{"compound": "amorphous aluminum strontium hafnium oxide (Sr/(Al+Sr+Hf) = 0.21, Hf/(Al+Sr+Hf) = 0.19)", "method": "r2SCAN+rVV10", "remark": "a learned potential made the glass", "density [g/cm³]": 4.742, "Young's modulus [GPa]": 104, "mean coordination of the cations": 5.23, "mean bond length [Å]": 2.095, "formation energy [eV/atom]": -3.35}
{"compound": "amorphous titanium zinc tantalum germanium oxide (Zn/(Ti+Zn+Ta+Ge) = 0.27, Ta/(Ti+Zn+Ta+Ge) = 0.15, Ge/(Ti+Zn+Ta+Ge) = 0.11)", "method": "r2SCAN+rVV10", "remark": "a learned potential made the glass", "density [g/cm³]": 5.100, "Young's modulus [GPa]": 103, "mean coordination of the cations": 5.17, "mean bond length [Å]": 1.939, "formation energy [eV/atom]": -2.73}
{"compound": "amorphous tantalum titanium oxide (Ti/(Ta+Ti) = 0.46)", "method": "r2SCAN+rVV10", "remark": "a learned potential made the glass", "density [g/cm³]": 6.247, "Young's modulus [GPa]": 101, "mean coordination of the cations": 5.64, "mean bond length [Å]": 1.947, "formation energy [eV/atom]": -3.13}
{"compound": "amorphous AlSiON (20.6 at.% Al, 20.6 at.% Si, 32.4 at.% O and 26.5 at.% N)", "method": "r2SCAN+rVV10", "remark": "a learned potential made the glass", "density [g/cm³]": 2.943, "Young's modulus [GPa]": 173, "mean coordination of the cations": 4.13, "mean bond length [Å]": 1.770, "formation energy [eV/atom]": -2.16}
{"compound": "amorphous Se-As-Sb-Ge (24 at.% As, 23 at.% Sb and 11.5 at.% Ge, balance Se)", "method": "a learned potential", "density [g/cm³]": 4.896, "number density [atoms/nm³]": 33.85, "mean coordination": 2.808}
{"compound": "amorphous hafnium lanthanum zirconium silicon oxide (La/(Hf+La+Zr+Si) = 0.25, Zr/(Hf+La+Zr+Si) = 0.12, Si/(Hf+La+Zr+Si) = 0.1)", "method": "r2SCAN+rVV10", "remark": "a learned potential made the glass", "density [g/cm³]": 7.514, "Young's modulus [GPa]": 121, "mean coordination of the cations": 6.41, "mean bond length [Å]": 2.200, "formation energy [eV/atom]": -3.68}
{"compound": "amorphous Hf49Al40Zn11 oxide", "method": "r2SCAN+rVV10", "remark": "a learned potential made the glass", "density [g/cm³]": 7.066, "Young's modulus [GPa]": 151, "mean coordination of the cations": 5.55, "mean bond length [Å]": 2.003, "formation energy [eV/atom]": -3.35}
{"compound": "amorphous S-Se-Ge-Te (19 at.% Se, 5 at.% Ge and 5 at.% Te, balance S)", "method": "r2SCAN+rVV10", "remark": "a learned potential made the glass", "density [g/cm³]": 2.768, "Young's modulus [GPa]": 10.5, "mean coordination": 2.11, "mean bond length [Å]": 2.189, "formation energy [eV/atom]": 0.0519}
{"compound": "amorphous HfLaYON (27.7 at.% Hf, 9.1 at.% La, 2.8 at.% Y, 34.4 at.% O and 26 at.% N)", "method": "r2SCAN+rVV10", "remark": "a learned potential made the glass", "density [g/cm³]": 8.501, "Young's modulus [GPa]": 122, "mean coordination of the cations": 5.87, "mean bond length [Å]": 2.241, "formation energy [eV/atom]": -2.83}
{"compound": "amorphous aluminum tantalum hafnium oxide (Ta/(Al+Ta+Hf) = 0.32, Hf/(Al+Ta+Hf) = 0.18)", "method": "r2SCAN+rVV10", "remark": "a learned potential made the glass", "density [g/cm³]": 6.351, "Young's modulus [GPa]": 123, "mean coordination of the cations": 5.23, "mean bond length [Å]": 1.926, "formation energy [eV/atom]": -3.23}
{"compound": "amorphous aluminum strontium silicon oxide (Sr/(Al+Sr+Si) = 0.33, Si/(Al+Sr+Si) = 0.05)", "method": "r2SCAN+rVV10", "remark": "a learned potential made the glass", "density [g/cm³]": 3.539, "Young's modulus [GPa]": 89.4, "mean coordination of the cations": 5.04, "mean bond length [Å]": 2.142, "formation energy [eV/atom]": -3.26}
{"compound": "amorphous gallium zinc indium silicon oxide (Zn/(Ga+Zn+In+Si) = 0.29, In/(Ga+Zn+In+Si) = 0.24, Si/(Ga+Zn+In+Si) = 0.17)", "method": "r2SCAN+rVV10", "remark": "a learned potential made the glass", "density [g/cm³]": 5.113, "Young's modulus [GPa]": 91.9, "mean coordination of the cations": 4.57, "mean bond length [Å]": 1.949, "formation energy [eV/atom]": -2.03}
{"compound": "amorphous Te-Se-As (31 at.% Se and 29 at.% As, balance Te)", "method": "r2SCAN+rVV10", "remark": "a learned potential made the glass", "density [g/cm³]": 5.060, "Young's modulus [GPa]": 16.3, "mean bond length [Å]": 2.576, "formation energy [eV/atom]": 0.0515}
{"compound": "amorphous silicon aluminum phosphorus oxide (Al/(Si+Al+P) = 0.47, P/(Si+Al+P) = 0.05)", "method": "r2SCAN+rVV10", "remark": "a learned potential made the glass", "density [g/cm³]": 2.498, "Young's modulus [GPa]": 82.6, "mean coordination of the cations": 4.13, "mean bond length [Å]": 1.697, "formation energy [eV/atom]": -3.00}
{"compound": "amorphous SiLaYON (20.6 at.% Si, 12.5 at.% La, 7.3 at.% Y, 37.6 at.% O and 22.1 at.% N)", "method": "a learned potential", "density [g/cm³]": 4.592, "number density [atoms/nm³]": 71.47, "mean coordination of the cations": 5.446}
{"compound": "amorphous Se-As (26 at.% As, balance Se)", "method": "a learned potential", "density [g/cm³]": 4.210, "number density [atoms/nm³]": 32.54, "mean coordination": 2.262}
{"compound": "amorphous SiMgON (31.6 at.% Si, 3.5 at.% Mg, 61 at.% O and 3.9 at.% N)", "method": "a learned potential", "density [g/cm³]": 2.333, "number density [atoms/nm³]": 70.11, "mean coordination of the cations": 4.043}
{"compound": "amorphous Te-Ge-Sb (22 at.% Ge and 13 at.% Sb, balance Te)", "method": "r2SCAN+rVV10", "remark": "a learned potential made the glass", "density [g/cm³]": 5.645, "Young's modulus [GPa]": 22.4, "mean coordination": 2.71, "mean bond length [Å]": 2.768, "formation energy [eV/atom]": 0.0367}
{"compound": "amorphous aluminum indium zinc tin oxide (In/(Al+In+Zn+Sn) = 0.27, Zn/(Al+In+Zn+Sn) = 0.26, Sn/(Al+In+Zn+Sn) = 0.15)", "method": "r2SCAN+rVV10", "remark": "a learned potential made the glass", "density [g/cm³]": 5.356, "Young's modulus [GPa]": 114, "mean coordination of the cations": 4.84, "mean bond length [Å]": 1.995, "formation energy [eV/atom]": -2.19}
{"compound": "amorphous SiAlON (37.7 at.% Si, 3.7 at.% Al, 13.5 at.% O and 45.1 at.% N)", "method": "r2SCAN+rVV10", "remark": "a learned potential made the glass", "density [g/cm³]": 3.011, "Young's modulus [GPa]": 227, "mean coordination of the cations": 4.03, "mean bond length [Å]": 1.734, "formation energy [eV/atom]": -1.46}
{"compound": "amorphous silicon calcium oxide (Si0.8Ca0.2O1.8)", "method": "r2SCAN+rVV10", "remark": "a learned potential made the glass", "density [g/cm³]": 2.429, "Young's modulus [GPa]": 61.3, "mean coordination of the cations": 4.38, "mean bond length [Å]": 1.832, "formation energy [eV/atom]": -3.04}
{"compound": "non-crystalline (ZrO₂)₀.₈₃₇(Ta₂O₅)₀.₀₈₇(BaO)₀.₀₇₆", "method": "r2SCAN+rVV10", "remark": "a learned potential made the glass", "density [g/cm³]": 5.879, "Young's modulus [GPa]": 117, "mean coordination of the cations": 6.50, "mean bond length [Å]": 2.178, "formation energy [eV/atom]": -3.54}
{"compound": "amorphous Se-Ge (19 at.% Ge, balance Se)", "method": "a learned potential", "density [g/cm³]": 3.993, "number density [atoms/nm³]": 30.93, "mean coordination": 2.383}
{"compound": "Mo-Ti-Y glass (16 at.% Ti and 12 at.% Y, balance Mo)", "method": "r2SCAN", "remark": "a learned potential made the glass", "density [g/cm³]": 8.124, "mean coordination": 12.7, "mean bond length [Å]": 2.966, "formation energy [eV/atom]": 0.269}
{"compound": "amorphous aluminum silicon hafnium zirconium oxide (Si/(Al+Si+Hf+Zr) = 0.16, Hf/(Al+Si+Hf+Zr) = 0.1, Zr/(Al+Si+Hf+Zr) = 0.09)", "method": "r2SCAN+rVV10", "remark": "a learned potential made the glass", "density [g/cm³]": 4.046, "Young's modulus [GPa]": 141, "mean coordination of the cations": 4.83, "mean bond length [Å]": 1.862, "formation energy [eV/atom]": -3.26}
{"compound": "amorphous Se-Si-S-Sb (19 at.% Si, 15 at.% S and 12 at.% Sb, balance Se)", "method": "r2SCAN+rVV10", "remark": "a learned potential made the glass", "density [g/cm³]": 3.679, "Young's modulus [GPa]": 13.7, "mean coordination": 2.54, "mean bond length [Å]": 2.364, "formation energy [eV/atom]": -0.322}
{"compound": "amorphous SiCaON (38.4 at.% Si, 3.3 at.% Ca, 14.6 at.% O and 43.7 at.% N)", "method": "r2SCAN+rVV10", "remark": "a learned potential made the glass", "density [g/cm³]": 2.924, "Young's modulus [GPa]": 198, "mean coordination of the cations": 4.17, "mean bond length [Å]": 1.810, "formation energy [eV/atom]": -1.53}
{"compound": "amorphous HfSiLaON (22.4 at.% Hf, 10.2 at.% Si, 2.5 at.% La, 57.2 at.% O and 7.8 at.% N)", "method": "r2SCAN+rVV10", "remark": "a learned potential made the glass", "density [g/cm³]": 7.148, "Young's modulus [GPa]": 117, "mean coordination of the cations": 5.55, "mean bond length [Å]": 2.045, "formation energy [eV/atom]": -3.23}
{"compound": "amorphous Sb-Se-S-As (23 at.% Se, 16 at.% S and 11 at.% As, balance Sb)", "method": "r2SCAN+rVV10", "remark": "a learned potential made the glass", "density [g/cm³]": 5.223, "Young's modulus [GPa]": 24.2, "mean coordination": 2.75, "mean bond length [Å]": 2.668, "formation energy [eV/atom]": -0.0695}
{"compound": "amorphous Te-Si-As-S (26 at.% Si, 14 at.% As and 12 at.% S, balance Te)", "method": "r2SCAN+rVV10", "remark": "a learned potential made the glass", "density [g/cm³]": 4.100, "Young's modulus [GPa]": 16.7, "mean coordination": 2.67, "mean bond length [Å]": 2.473, "formation energy [eV/atom]": -0.0797}
{"compound": "amorphous Si41La39Al20 oxide", "method": "a learned potential", "density [g/cm³]": 4.169, "number density [atoms/nm³]": 69.05, "mean coordination of the cations": 5.299}
{"compound": "amorphous Hf31Ti27Zr27Y15 oxide", "method": "r2SCAN+rVV10", "remark": "a learned potential made the glass", "density [g/cm³]": 6.396, "Young's modulus [GPa]": 137, "mean coordination of the cations": 6.33, "mean bond length [Å]": 2.111, "formation energy [eV/atom]": -3.64}